TlMnF3 (Pm-3m), +1.5% uniaxial strain along [001] / DFT-r2SCAN / ρ_calc: 6.900 g/cc / mean nearest-neighbour distance: 2.288 Å / shortest Tl–neighbor distance in the first coordination shell: 2.978 Å / largest Tl–ligand distance in the first coordination shell: 3.007 Å / average lateral strain: -0.431 % [observed: unstrained TlMnF3 (cubic perovskite, Pm-3m): density = 6.79 g/cm³]
Co (Fm-3m) / revPBE / net magnetization: 1.62 Bohr magnetons per atom [observed: saturation moment per atom = 1.7 μB (fcc, approximate value)]
SnSi7 (Amm2), +1% biaxial strain in the (001) plane / DFT-r2SCAN / lattice parameter a: 3.983 Å / unit-cell parameter b: 7.976 Å / length of lattice vector c: 11.09 Å / ρ_calc: 2.974 g/cc / mean nearest-neighbour distance: 2.390 Å / shortest Sn–neighbor distance in the first coordination shell: 2.515 Å
hexagonal LiO (P63/mmc), +0.75% biaxial strain in the (0001) plane / PET-OMat-S (machine-learned potential) / ΔE vs. the undeformed cell: 0.631 meV per atom / mean in-plane stress σ∥ (positive = tensile): 1.606 GPa
Ge5Si3 (P3m1), +3% equibiaxial strain in (0001) / DFT-PBE / lattice strain Δd/d0 of the (0001) planes: -0.946 %
CsBa2AsCl2 (P-6m2) / DFT-PBE / calculated minimum direct energy gap: 1.055 eV
ZnSnO3 (R32) / DFT-r2SCAN / atomic volume: 11.4 Å^3/atom
LiBiHf2O6 (R3), on the lattice of LiBiTi2O6 / PBE+U / calculated energy band gap: 2.47 eV